Formula; Symmetry; Functional; Result
Ga2AgBa; No. 166; DFT (r2SCAN); "absorption of a small sphere in water (400 to 700 nm) 19 μm²/μm³; absorption of a small sphere in water (700 to 1350 nm) 8.6 μm²/μm³"
Sn3La4Sr2O2; No. 139; DFT (r2SCAN); "plasma frequency 1.31 eV; rms Fermi velocity 3.12 ×10⁵ m/s; resistivity times mean free path 107 ×10⁻¹⁶ Ω m²; lowest plasma frequency 0.75 eV; highest plasma frequency 1.52 eV; resistivity times mean free path along best axis 81.3 ×10⁻¹⁶ Ω m²"
URbS4; No. 15; r2SCAN+rVV10; energy of formation -1.3 eV/atom
Cu2AuGeS4; I-42m; DFT (r2SCAN); energy of formation -0.3 eV/atom
SrTlCl3; No. 63; r2SCAN+rVV10 shifted to the HSE06 gap; "onset of direct absorption at 1 per μm 5.18 eV; theoretical onset above band gap 0.29 eV; onset of direct absorption at 10 per μm 5.79 eV; direct absorption at 589 nm 0.00 per μm; efficiency of an ideal solar cell 0.5 μm thick by direct absorption 0.0 %"
La3Ni8Zn; R3m; DFT (r2SCAN); mean interband ε2 from 800 to 2500 nm 46
InPt2SrSi; No. 129; DFT (r2SCAN); "plasma frequency 4.85 eV; rms Fermi velocity 5.97 ×10⁵ m/s; resistivity times mean free path 13.3 ×10⁻¹⁶ Ω m²; lowest plasma frequency 4.25 eV; highest plasma frequency 5.12 eV; resistivity times mean free path along best axis 12.0 ×10⁻¹⁶ Ω m²"
MgTl2Cs3Br9; No. 164; r2SCAN+rVV10; "interband ε2 (0.5 eV) 16; interband ε2 (0.75 eV) 6.4; interband ε2 (1 eV) 2.5; interband ε2 (1.25 eV) 2.2; interband ε2 (1.5 eV) 0.79; interband ε2 (2 eV) 1.8"
PtPdSc; No. 63; DFT (r2SCAN); "absorption of a small sphere in water (400 to 700 nm) 15 μm²/μm³; absorption of a small sphere in water (700 to 1350 nm) 6.0 μm²/μm³"
CaSc2Pt2; I4/mmm; DFT (r2SCAN); "field gradient Vzz (Ca) 1.08 ×10²¹ V/m²; field gradient's asymmetry (Ca) 0.00; quadrupole coupling size (Ca) 1.06 MHz; highest NQR line (Ca) 0.228 MHz; field gradient Vzz (Sc) 1.79 ×10²¹ V/m²; field gradient's asymmetry (Sc) 0.00"
Mo3NbTi2; No. 65; DFT (r2SCAN); "width of hyperbolic range 0.00 eV; mean interband ε2 from 800 to 2500 nm 40"
TiTl2Sb2Se6; No. 12; r2SCAN+rVV10 shifted to the HSE06 gap; "refractive index at long wavelengths 4.08; electronic permittivity 16.6; refractive index at 589 nm 3.26; birefringence at long wavelengths 0.933; birefringence at 589 nm 1.607; onset of direct absorption at 1 per μm 1.10 eV"